First-principles data

| compound | system | functional | remark | surface-normal kinetic energy of the escaping fragment at 284.03 fs [eV] | surface-normal kinetic energy of the escaping fragment at 380.03 fs [eV] |
|---|---|---|---|---|---|
| reconstructed bare monoclinic HfO₂(001) with O then replaced by 2 Br at 2.8 per nm² | recoil ejection of HfBr2 from the surface, single trajectory, E_recoil = 11.77 eV, HfBr₂ with its bridging ligands kicked collectively along the outward normal, 3 Hf–O + 2 Br–Hf bonds to the surface, Hf depth 2.47 Å below the top atom, cell area 1.06 nm², 0 K, leaving fragment = kicked atoms + ligands still attached − any lost | r2SCAN molecular dynamics | may be off, as the trajectory didn't conserve energy well | 0.55 | 0.53 |